tetragonal YPt5As (yttrium platinum arsenide) (space group P4/mmm, tetragonal), neutral missing Pt atom (v_{Pt}) (10-fold site), supercell of 28 atoms; DFT (LDA); mean density of states in a window of roughly ±0.4 eV centred on EF 0.279 states/eV per atom
monoclinic PtPdNi2Ge4 (platinum palladium nickel germanide) (space group Pm, monoclinic); DFT-PBEsol; calculated band gap Eg 0.0 eV
rutile vanadium dioxide(001) (space group P4_2/mnm, tetragonal), slab thickness = 5.6 Å; DFT (LDA) (remark: doubtful: it includes the strain energy of another functional's geometry); surface energy γ 1.6 J/m^2
NiAs-type AlAs (space group P63/mmc), O substituting for As, 1 in 18; DFT (r2SCAN); cell parameter a 3.725 Å; c 5.990 Å; relative change in volume per atom -0.492 %
IrRhP4 (space group Pc); v2-sregTM; strong-absorption onset (α = 10 μm⁻¹) 1.570 eV; reflectivity R(λ = 589 nm) 45.56 %; n at 589 nm 4.910; imaginary part of the refractive index at 589 nm 1.071; n at 193 nm 1.962; imaginary part of the refractive index at 193 nm 2.455
tetragonal Mo-Ru-Al compound MoRuAl(110) (space group I4mm, tetragonal), slab thickness = 6.2 Å; DFT (r2SCAN); mean density of states in a window of roughly ±0.2 eV centred on EF 0.609 states/eV per atom
cubic sodium hydride(001) (space group Fm-3m, cubic), slab thickness = 14.3 Å; DFT (LDA); VBM depth below vacuum 4.3 eV
cubic Sr3SbBr3 (space group Pm-3m, cubic), substitutional Sn on the Sb site (Sn_{Sb}), 1 of 4 replaced; DFT-PBEsol (remark: doubtful: the moment doesn't fit the electron count, so bands are partly filled on this k-mesh); net spin magnetisation per cell 0.775 μ_B; largest atomic spin magnetic moment 0.181 μ_B